DFT results

We ran OFR2 on kieserite-type H₂CoSO₅ and found that its largest atomic spin magnetic moment is 2.663 μ_B.

When CoSb2F12 [P-1] is calculated with r2SCAN meta-GGA, the largest atomic spin magnetic moment is 2.711 μ_B.

We ran HISS on monoclinic Fe₂Pt₂Pd₅(010) surface [C2/m] (3.8 Å thick film) (remark: doubtful: the result may have an error that comes from the set-up or the analysis) and found that its largest atomic spin magnetic moment is 3.582 μ_B.

We ran r2SCAN meta-GGA on tetragonal CrAg₈(001) surface [I4/mmm] (4.1 Å thick film) and found that its largest atomic spin magnetic moment is 4.298 μ_B.

We ran BEEF-vdW on trigonal SrMnTeO₆(11-20) surface [P312] (5.1 Å thick film) and found that its largest atomic spin magnetic moment is 2.539 μ_B.

When the neutral point defect V_Ta (4-fold site) in monoclinic KTaO₃ [C2/c] (periodic cell with 40 atoms) is calculated with r2SCAN meta-GGA, the largest atomic spin magnetic moment is 0.651 μ_B.

We ran GAM on rhombohedral TiVO₃ [R3c] and found that its largest atomic spin magnetic moment is 2.114 μ_B.

We ran SCAN on tetragonal Cs₈In₄SeCl₁₉ [I4/mmm] and found that its largest atomic spin magnetic moment is 0.506 μ_B.

When monoclinic NaVF₄(001) surface [P2₁/c] (7.3 Å thick film) is calculated with HSE06 hybrid DFT, the largest atomic spin magnetic moment is 1.605 μ_B.

When tetragonal Tl₃CoCl₅ [I4/mcm] is calculated with GGA-PBEsol (remark: doubtful: it relaxed to a cell whose proportions differ from the given one's by over 8%), the largest atomic spin magnetic moment is 2.339 μ_B.

We ran HSE06 hybrid DFT on orthorhombic K₂AuCoO₄(010) surface [Amm2] (6.6 Å thick film) and found that its largest atomic spin magnetic moment is 1.743 μ_B.

When the point defect Ir_Pb in galena (PbS) [Fm-3m] (1 out of 16) is calculated with r2SCAN meta-GGA, the largest atomic spin magnetic moment is 0.287 μ_B.

We ran DFT-LDA on wolframite-type NiMoO₄(001) surface (9.7 Å thick film) (remark: not the ground state) and found that its largest atomic spin magnetic moment is 1.481 μ_B.

When orthorhombic CaMnOS [Cmc2₁] is calculated with HSE06 hybrid DFT (remark: not the ground state), the largest atomic spin magnetic moment is 4.153 μ_B.

When monoclinic Gd₂SCl₄(001) surface [C2/c] (6.8 Å thick film) is calculated with HSE06 hybrid DFT, the largest atomic spin magnetic moment is 7.007 μ_B.

We ran vdW-DF2 on tetragonal K₂CoV₂O₇ [P-42₁m] and found that its largest atomic spin magnetic moment is 2.534 μ_B.

When the (100) surface of CaCoPdGe2 [I-4m2] (6.1 Å film) is calculated with HSE06 hybrid DFT (remark: doubtful), the largest atomic spin magnetic moment is 1.816 μ_B.

When a nanosheet of rhombohedral VCl₃ [R-3] (2-layer slab) is calculated with r2SCAN meta-GGA, the largest atomic spin magnetic moment is 1.863 μ_B.

When the (100) surface of KScRu2O6 [Imm2] (5.6 Å film) is calculated with GGA-PBEsol, the largest atomic spin magnetic moment is 0.000 μ_B.

We ran HSE06 hybrid DFT on trigonal Sr₃RuFe₂O₉ [P-3m1] (remark: doubtful) and found that its largest atomic spin magnetic moment is 3.968 μ_B.

We ran HSE06 hybrid DFT on Hf substituting for Cu in CuCNS [P63mc] (1 in 8) (remark: doubtful) and found that its largest atomic spin magnetic moment is 0.622 μ_B.

When monoclinic MgMnO₂ [C2/m] is calculated with SOGGA11, the largest atomic spin magnetic moment is 4.408 μ_B.

When rhombohedral MnZnTi₂O₆ [R3] is calculated with r2SCAN+rVV10, the largest atomic spin magnetic moment is 4.221 μ_B.

When tetragonal Rb₂VCl₅Br [I4mm] is calculated with HSE06 hybrid DFT, the largest atomic spin magnetic moment is 1.044 μ_B.

We ran r2SCAN+rVV10 on HfNb2Cr2N5 [R3m] and found that its largest atomic spin magnetic moment is 2.502 μ_B.

When the (110) surface of NiCu3 [P4/mmm] (3.5 Å film) is calculated with r2SCAN+SOC, the largest atomic spin magnetic moment is 0.692 μ_B and the magnitude of the largest atomic orbital magnetic moment is 0.069 μ_B.

When tetragonal CsFeF₄ [P4/nmm] is calculated with SCAN (remark: not the ground state), the largest atomic spin magnetic moment is 4.303 μ_B.

We ran BEEF-vdW on triclinic NbSi₁₅N₁₆O₈ [P1] and found that its largest atomic spin magnetic moment is 0.727 μ_B.

We ran HSE03 on tetragonal FeMoO₄Cl [P4/nmm] (remark: not the ground state) and found that its largest atomic spin magnetic moment is 4.169 μ_B.

We ran r2SCAN meta-GGA on tetragonal CoPt₃(100) surface [I4/mmm] (3.8 Å thick film) and found that its largest atomic spin magnetic moment is 2.433 μ_B.

In the lab, KMnCl3 (orthorhombic, Pnma) shows an ordered moment of 3.78 μB (for Mn, 1.4 K). We ran HSE06+SOC on tetragonal KMnCl₃ [P4/mbm] (remark: not the ground state) and found that its largest atomic spin magnetic moment is 4.600 μ_B and its magnitude of the largest atomic orbital magnetic moment is 0.001 μ_B.

When RbCrVCl6 [P312] is calculated with r2SCAN meta-GGA, the largest atomic spin magnetic moment is 2.967 μ_B.